First-principles data

Task: estimate the hybrid DFT (HSE06) result for C8H9N3S [P2_1, No. 4].
Answer: calculated band gap 4.4 eV

Task: estimate the DFT (r2SCAN) result for Y2NiRh2Si3 [Amm2, No. 38].
Answer: states at the Fermi level per eV per atom of its element (Y 4d) 0.59, states at the Fermi level per eV per atom of its element (Ni 3d) 0.40, states at the Fermi level per eV per atom of its element (Rh 4d) 0.24 and states at the Fermi level per eV per atom of its element (Si 3p) 0.23

Q: What does r2SCAN+rVV10 give for xenon(II) fluoride [I4/mmm, No. 139]?
A: The shear modulus is 10.6 GPa, the Young's modulus is 26.4 GPa, the Poisson ratio is 0.25, the density is 4.65 g/cm³, the hydrostatic bulk modulus is 16.6 GPa and the universal anisotropy index is 0.90.
Experiment gives it a density of 4300 kg/m³ (solid, 298 K) and a bulk modulus of 9.8 GPa (solid, 298 K).

Q: What does DFT (r2SCAN) give for La3Cu4Sn2Ge2 [Immm, No. 71]?
A: The permittivity at 633 nm (ε1) is 6.9 and the permittivity at 633 nm (ε2) is 20.

Q: What does DFT (r2SCAN) give for Ca3Ga2Si4 [C2/m, No. 12]?
A: The elastic constant (C46) is -1.9 GPa.

Task: estimate the DFT (r2SCAN) result for Rh3CuIn2 [P4/mmm, No. 123].
Answer: formation energy -0.3 eV/atom

Task: estimate the DFT (r2SCAN) result for Hf6MoZn5 [Cmmm, No. 65].
Answer: volume 18 Å³/atom

Task: estimate the DFT (r2SCAN) result for La2NbRh3As4 [P-4m2, No. 115].
Answer: net magnetic moment 0.1 μB/atom

Task: estimate the DFT (r2SCAN) result for DyZnIn [P6_3/mmc, No. 194].
Answer: unscreened plasma energy of free electrons 3.98 eV, least unscreened plasma energy over polarisations 3.05 eV, lowest plasmon 12.87 eV, plasmonic quality −ε1/ε2 at 633 nm 0.12, sunlight absorbed by an opaque piece 45 % and daylight through a 10 nm film 37 %

Task: estimate the r2SCAN+rVV10 result for La3Te5 [P6_3/mcm, No. 193].
Answer: states at Fermi level with spin-orbit coupling 0.06 per eV per atom

Q: What does DFT (r2SCAN) give for MnBPO [Pmc2_1, No. 26]?
A: The quadrupole coupling size (O) is 5.63 MHz and the highest NQR line (O) is 1.51 MHz.

Task: estimate the r2SCAN+rVV10 result for C6H2Br2ClF [P2_1/c, No. 14].
Answer: electrons per atom (filled shells, C 2p) 2.6, band centre from the valence band top (filled shells, C 2p) -5.02 eV, electrons per atom (filled shells, H 1s) 0.7, band centre from the valence band top (filled shells, H 1s) -6.00 eV, electrons per atom (filled shells, Br 4p) 5.0 and band centre from the valence band top (filled shells, Br 4p) -2.39 eV

Q: What does DFT (r2SCAN) give for CaNi2Ir3 [P6/mmm, No. 191]?
A: The colour CIELAB (L*) is 85, the colour CIELAB (a*) is 0.00, the colour CIELAB (b*) is -3 and the colour CIELAB (C*) is 3.

Q: What does r2SCAN+rVV10 give for C10H12CdO8 [C2/c, No. 15]?
A: The shear modulus is 8.8 GPa, the Young's modulus is 23.2 GPa, the Poisson ratio is 0.32, the density is 2.21 g/cm³, the hydrostatic bulk modulus is 20.8 GPa and the universal anisotropy index is 1.7.

Q: What does DFT (r2SCAN) give for Ca2Pd6ZnB [R-3m, No. 166]?
A: The states at the Fermi level is 0.27 per eV per atom.

Q: What does DFT (r2SCAN) give for Ca2PuO5 [C2/c, No. 15]?
A: The nearest neighbours (Pu–O) is 1.98 Å and the nearest neighbours (Ca–O) is 2.27 Å.

Task: estimate the r2SCAN+rVV10 shifted to the HSE06 gap result for (N2H6)(AsF3)F2 [Ama2, No. 40].
Answer: refractive index at long wavelengths 1.54, electronic permittivity 2.38, refractive index at 589 nm 1.56, birefringence at long wavelengths 0.043, birefringence at 589 nm 0.047 and Abbe number 62

Task: estimate the DFT (r2SCAN) result for scheelite-type gadolinium orthovanadate.
Answer: quadrupole coupling size (V) 5.82 MHz, highest NQR line (V) 1.25 MHz, field gradient Vzz (O) 2.99 ×10²¹ V/m², field gradient's asymmetry (O) 0.60, quadrupole coupling size (O) 1.85 MHz and highest NQR line (O) 0.523 MHz

Q: What does DFT (r2SCAN) give for SnTa2O6 [C2/m, No. 12]?
A: The electron density of states mass is 2.1 m_e, the effective density of conduction states at 300 K is 7.5e+19 per cm³, the distance to the next conduction band is 0.24 eV, the hole mass is 1.9 m_e, the hole density of states mass is 3.5 m_e and the effective density of valence states at 300 K is 1.6e+20 per cm³.

Q: What does DFT (r2SCAN) give for SrPt2InSb [P2_1/m, No. 11]?
A: The reflectance (450 nm) is 41 %, the reflectance (550 nm) is 58 %, the reflectance (633 nm) is 62 % and the reflectance (650 nm) is 62 %.

Q: What does DFT (r2SCAN) give for Hf3Zr7Ga3Sb3 [P-62m]?
A: The electrons per atom (filled shells, Ga 4p) is 2.5, the band centre from the Fermi level (filled shells, Ga 4p) is -2.14 eV, the electrons per atom (filled shells, Sb 5s) is 1.4, the band centre from the Fermi level (filled shells, Sb 5s) is -10.65 eV, the electrons per atom (filled shells, Sb 5p) is 3.5 and the band centre from the Fermi level (filled shells, Sb 5p) is -3.94 eV.

Q: What does DFT (r2SCAN) give for NiPdCuZn [F-43m]?
A: The elastic constant (C11) is 204 GPa, the elastic constant (C12) is 160 GPa and the elastic constant (C44) is 98.7 GPa.

Task: estimate the DFT (r2SCAN) result for Rh4PdIn5 [P4/mmm].
Answer: calculated band gap 0.0 eV

Q: What does DFT (r2SCAN) give for FeCoIrGa [F-43m, No. 216]?
A: The mean Bader charge (Fe) is 0.65 e, the mean Bader charge (Co) is 0.08 e, the mean Bader charge (Ir) is -1.29 e and the mean Bader charge (Ga) is 0.56 e.